DFT results

formula	system	functional	remark	log10 of the uptake selectivity for Mo(110) over SiO2 (ratio of rates) at 150 °C	log10 of the uptake selectivity for Mo(110) over SiO2 (ratio of rates) at 250 °C	log10 of the uptake selectivity for Mo(110) over SiO2 (ratio of rates) at 350 °C
bare Mo(110) versus amorphous SiO2 with 4.1 OH per nm²	initial uptake of Hf(NO3)4 with no inhibitor, precursor at 10 Pa	transition-state theory on rev-vdW-DF2//r2SCAN+rVV10 (no better than guessing on published processes)	this method missed its lab check on sticking probabilities; first steps on ideal surfaces, not a film's selectivity; one patch of a glass that a learned potential made; the slab has a lower form; this approach missed its lab check on selectivity; uptake on Mo(110) may be too high	4.7	5.0	5.2